DFT results

crystal, symmetry, theory, remark, ΔHf [eV/atom], expt.
Sr3GeO, Imma, OFR2, -, -1.50, -
Cd3HgSTe3, P3m1, PET-MAD-S 1.6 (machine-learned potential), -, -0.51, -
SrCaMnSeO₆, I4̄, DFT-HSE06, not the ground state, -1.82, -
ZnPtAl₅, P4/mmm, DFT (LDA), -, -0.31, -
LaTiSi, P4/nmm, DFT-PBEsol, -, -0.60, -
Ta₂MoSe₄Te₂, P3m1, optB88-vdW, doubtful: it includes the strain energy of another functional's geometry, -0.61, -
Zr₆In₂N, Fm3̄m, WC, -, -0.64, -
Mn₂FeCoAl₈, I4/mmm, DFT-HSE06, doubtful, -0.03, -
Ga₂Al₂P₃Sb, R3m, DFT-PBEsol, -, -0.32, -
Hf3TaC4, Pmmm, DFT-HSE06, doubtful: it includes the strain energy of another functional's geometry, -1.05, -
Y2Pt2In, Immm, SCAN+rVV10, -, -1.27, -
Zn4GaSn, Pmmm, r2SCAN+SOC, -, 0.16, -
ZnSbS₃, C2/m, optB86b-vdW, doubtful: it includes the strain energy of another functional's geometry, -0.30, -
InGa₃As₂SbP, Pm, DFT-r2SCAN, -, -0.33, -
Hg₃ZnS₃Te, R3m, DFT (LDA), doubtful: it includes the strain energy of another functional's geometry, -0.30, -
CdHgSeS, Cc, MACE-MPA-0+D3(BJ) (machine-learned potential), -, -0.41, -
Y₂Sc₂O, P4/mmm, DFT-HSE06, doubtful: it includes the strain energy of another functional's geometry, -1.16, -
NaAgCdPbO₄, I4̄, RPA@r2SCAN, -, -0.93, -
MgYScNi₂, I4̄m2, DFT-r2SCAN, -, -0.24, -
Mn3Si, Pm-3m, SevenNet-0 (machine-learned potential), -, -0.26, "Mn3Si (cubic, Fm-3m): formation enthalpy -110.5 kJ/mol (298 K)"
Hf₅TiFe₄Ni₂, I4/mmm, DFT-PBEsol, -, -0.36, -
NaAcPH, P4/nmm, DFT-HSE06, -, -0.90, -
GaAl₅, P6̄m2, DFT-HSE06, doubtful: it includes the strain energy of another functional's geometry, 0.06, -
Ca₄TeSIBr, P2/m, r2SCAN+D3(BJ)-ATM+SOC, -, -1.82, -
MnFe₂Pb₃, Cmmm, DFT-PBEsol, -, 0.33, -
CaCo3B, Pm-3m, r2SCAN+rVV10, -, 0.16, -
ordered Ga₀.₅Al₀.₅Sb, I4̄2d, PET-MAD-S 1.6 (machine-learned potential), -, -0.24, -
BaSiCl₅F, I4mm, DFT-PBEsol, -, -1.89, -
NbVP, P-62m, DFT-r2SCAN, -, -0.96, -
BaTeF₆, C2/m, DFT-PBEsol, -, -2.76, -
Cd₆SSe₅, C2/m, DFT-r2SCAN, -, -0.67, -
WTaS₂Se₂, P6̄m2, MS-PBEl, doubtful: it includes the strain energy of another functional's geometry, -0.67, -